crystal	space group	system	method	remark	result
K7NbAs4	Pmn21	neutral K vacancy (11-fold site), 24-atom cell, from the pure elements	PBEsol	-	E<sub>form</sub> 1.25 eV
Mo<sub>3</sub>V<sub>4</sub>	R-3m	point defect Ti<sub>V</sub> (site 1 of 2), 1 in 16	PBEsol	-	energy of substitution 0.22 eV
BeHg<sub>4</sub>Te<sub>5</sub>(010) surface	Cm	6.7 Å film	PBEsol	-	surface energy per unit area 0.21 J m⁻²
Ba<sub>2</sub>Ge<sub>3</sub>PdZn<sub>4</sub>	C222	point defect In<sub>Zn</sub> (site 1 of 3), 1 in 12	LDA	-	density of states N(E) averaged over approximately E<sub>F</sub> ± 0.4 eV 0.277 states/eV per atom
CsCl-type BeTi	-	neutral point defect V<sub>Ti</sub>, 64-atom cell, Be-rich	PET-OMat-S+D3(BJ) (machine-learned potential)	-	E<sub>form</sub> 2.61 eV
In<sub>6</sub>Mg<sub>5</sub>Sr	-	film, in (010) orientation,, about 7 Å thick ({110} on the underlying tetragonal axes), with Al for the outermost In	HSE06	-	computed E<sub>gap</sub> 0.00 eV
ThCr2Si2-type As<sub>2</sub>BaRh<sub>2</sub>	I4/mmm	point defect Ru<sub>Rh</sub>, 25% Ru	r2SCAN+rVV10	-	density of states N(E) averaged over approximately E<sub>F</sub> ± 0.4 eV 0.534 states/eV per atom
Au<sub>2</sub>Ba<sub>8</sub>P(100) surface	C2/m	19.9 Å film	HSE06	-	density of states N(E) averaged over approximately E<sub>F</sub> ± 0.2 eV 0.752 states/eV per atom
Se<sub>3</sub>Ta	P2<sub>1</sub>/m	two-dimensional (2D) nanosheet, 1 layer	r2SCAN+D3(BJ)	-	work function φ 5.18 eV
CuNiSr<sub>2</sub>	-	film, in (10-10) orientation,, about 7 Å thick (on the ordered crystal's own axes)	PBEsol	-	computed E<sub>gap</sub> 0.00 eV
N<sub>2</sub>OZr<sub>2</sub>	I4/mmm	neutral point defect Zr<sub>i</sub>, 25-atom cell	LDA	doubtful: the moment doesn't fit the electron count, so bands are partly filled on this k-mesh	computed largest gap near E<sub>F</sub> 1.240 eV; computed occupied-unoccupied gap 0.000 eV
Ti2AlC	R3m	Zr substituting for Ti (site 1 of 2), 1 in 14	MGGAC	-	density of states N(E) averaged over approximately E<sub>F</sub> ± 0.4 eV 0.389 states/eV per atom
Ga<sub>4</sub>S<sub>3</sub>Se	C2/m	two-dimensional (2D) nanosheet, 1 layer	r2SCAN+D3(BJ)	-	effective mass of electrons 0.24 mₑ
AuPt<sub>2</sub>Zn<sub>6</sub>(100) surface	C2/m	8.1 Å film	r²SCAN	-	surface energy per unit area 1.44 J m⁻²
AsBi<sub>3</sub>S<sub>6</sub>	Cmc2<sub>1</sub>	point defect Sb<sub>S</sub> (next to 1 As and 3 Bi), 1 in 24	PBEsol	doubtful	cell spin magnetic moment 0.233 μ_B; largest local magnetic moment (spin contribution) 0.048 μ_B
Al<sub>3</sub>LaSc<sub>2</sub>	P4/mmm	-	PBEsol	-	formation energy -0.42 eV atom⁻¹
GeGa2O4	Ama2	N substituting for O (site 1 of 3), 1 in 24	r2SCAN0	-	computed occupied-unoccupied gap 3.397 eV; cell spin magnetic moment 1 μ_B; largest local magnetic moment (spin contribution) 0.690 μ_B
O<sub>2</sub>ScSn(11-20) surface	R-3m	4.8 Å film	MACE-MPA-0 (machine-learned potential)	-	surface energy per unit area 1.09 J m⁻²
Ga<sub>5</sub>Ti<sub>5</sub>Zn<sub>2</sub>	C2/m	point defect Ta<sub>Ti</sub> (next to 6 Ga, 2 Ti and 4 Zn), 20% Ta	rMS-RPBEl	-	density of states N(E) averaged over approximately E<sub>F</sub> ± 0.4 eV 0.535 states/eV per atom
VSn2PtS7Te	Cm	-	PBEsol	-	volume per atom 22.6 Å³/atom
Cd<sub>8</sub>S<sub>5</sub>Te<sub>3</sub>	Cm	-	OFR2	-	computed occupied-unoccupied gap 0.129 eV
Hf3Nb3TiC7	Cm	neutral Nb-on-Hf antisite (site 3 of 3), 42-atom cell	r2SCAN+SOC	-	density of states N(E) averaged over approximately E<sub>F</sub> ± 0.4 eV 0.256 states/eV per atom
Al<sub>2</sub>Cu<sub>12</sub>LiMg	Imm2	-	r²SCAN	-	mean separation ⟨d⟩ between lithium and its 12 closest neighbors 2.568 angstrom
CSi<sub>5</sub>	P2/m	neutral point defect Si<sub>i</sub>, 24-atom cell, Si-rich	r²SCAN	-	E<sub>form</sub> 1.46 eV
Ca<sub>2</sub>PdPt<sub>3</sub>Zn<sub>4</sub>	P-4m2	-	r²SCAN	-	lattice parameter along the a axis 4.171 angstrom; unit-cell parameter c 10.58 angstrom
C<sub>2</sub>Mo<sub>3</sub>N<sub>2</sub>Ti<sub>5</sub>	C2	neutral point defect V<sub>Mo</sub> (next to 1 C and 2 N), 36-atom cell	r²SCAN	-	density of states N(E) averaged over approximately E<sub>F</sub> ± 0.4 eV 0.570 states/eV per atom
Al<sub>6</sub>CoCu<sub>2</sub>Ni<sub>3</sub>	P4mm	-	LDA	-	density of states N(E) averaged over approximately E<sub>F</sub> ± 0.4 eV 0.358 states/eV per atom; degree of spin polarisation around E<sub>F</sub> 1.23 %; largest local magnetic moment (spin contribution) 0.197 μ_B
β-F<sub>6</sub>Na<sub>2</sub>Th(10-10) surface	-	15.6 Å film	PBEsol	-	surface energy per unit area 0.26 J m⁻²
Cu<sub>2</sub>P<sub>2</sub>Sn(10-11) surface	P-3m1	8.8 Å film	LDA	-	density of states N(E) averaged over approximately E<sub>F</sub> ± 0.2 eV 0.434 states/eV per atom
Ga<sub>5</sub>P<sub>4</sub>Sb(100) surface	I-4	13.2 Å film	HSE12s+SOC	-	computed direct gap E<sub>g</sub>,dir 1.657 eV
LiEuPSe4	Ama2	neutral P vacancy, 28-atom cell, from the pure elements	PBEsol	-	E<sub>form</sub> 1.34 eV
AlNi<sub>2</sub>V	P4/mmm	-	HISS	-	density of states N(E) averaged over approximately E<sub>F</sub> ± 0.4 eV 0.497 states/eV per atom